First-principles data

At the PBEsol level, ScIr2CuB2 (Cmmm, no. 65) shows an E_f of -0.44 eV/atom.